{"compound": "tetragonal (P42/nmc) Hf0.5Zr0.5O2 with Si on 3.12% of the cation sites and Ce on 3.12% of the cation sites", "system": "stress-free, one quasi-random Hf15Zr15SiCeO64 cell", "method": "r²SCAN+rVV10", "remark": "the tetragonal cell is distorted, and is tetragonal only on average", "mean atomic charge of Si from Bader analysis [e]": 3.31, "mean atomic charge of Hf from Bader analysis [e]": 2.74, "mean atomic charge of Zr from Bader analysis [e]": 2.70, "mean atomic charge of Ce from Bader analysis [e]": 2.42, "mean atomic charge of O from Bader analysis [e]": -1.36}
{"compound": "polar o-HfO₂ co-doped on the cation sublattice with Si (6.25%) and Ti (6.25%)", "system": "stress-free, Hf₂₈Si₂Ti₂O₆₄ SQS supercell, one configuration", "method": "r²SCAN+rVV10", "remark": "the polar phase is strongly distorted", "mean atomic charge of Si from Bader analysis [e]": 3.31, "mean atomic charge of Hf from Bader analysis [e]": 2.73, "mean atomic charge of Ti from Bader analysis [e]": 2.36, "mean atomic charge of O from Bader analysis [e]": -1.37}